{"compound": "LaHf2Ir2", "space_group": "No. 139", "method": "DFT (PBEsol)", "remark": "without LO-TO splitting", "highest phonon wavenumber at q = 0 (without LO–TO splitting) [cm⁻¹]": 174}